Simulation summary

monoclinic AgO(111) slab, terminated by O over 2 Ag, from the bulk band edges by HSE06 → electron affinity 5.91 eV
angelellite (Fe4O3(AsO4)2) [P-1, no. 2], (1-11) face, terminated by O over FeO, from the bulk band edges by HSE06 → electron affinity 5.26 eV
CaMgB14 [Imma], (010) surface, ending in half a plane of CaMg over B, from the bulk band edges by r²SCAN → electron affinity 2.66 eV
Ca2NbN3 [C2/c], (110) surface, ending in Ca over N and Ca, from the bulk band edges by HSE06 → electron affinity 0.48 eV
C26H22Bi2Br6S4(-113) slab [P-1, no. 2], terminated by H over H2S, from the bulk band edges by r2SCAN+rVV10 → electron affinity 3.72 eV
Sr2FeSbO6 [I4/m], (001) surface, ending in Sr2O2 over FeSbO4, from the bulk band edges by HSE06 → electron affinity 0.94 eV
CdGa4As4S(01-120) slab [R3m, no. 160], terminated by S over CdGa4As4, from the bulk band edges by r²SCAN → electron affinity 4.35 eV
SrTi2O5 [C2], (100) surface, ending in O over TiO, from the bulk band edges by r²SCAN → electron affinity 3.88 eV
Rb2Pb(SeO4)2(10-11) slab [R-3m, no. 166], terminated by half a plane of Pb over Rb, from the bulk band edges by r²SCAN → electron affinity 1.65 eV
beta-NaFeO2-type ZnGeN2(110) slab, terminated by ZnN over Zn, from the bulk band edges by HSE06 → electron affinity 3.86 eV
Ag2Al2Te3S(110) slab [C2, no. 5], terminated by S over Al, from the bulk band edges by HSE06 → electron affinity 3.73 eV
Ba3Sc4O9(0001) slab [R-3m, no. 166], terminated by Sc over 3 O, from the bulk band edges by HSE06 → electron affinity -2.16 eV